## Bi3Ba4Li4Sb (space group I4mm, #107)
PBEsol results
energy of formation: -0.9 eV/atom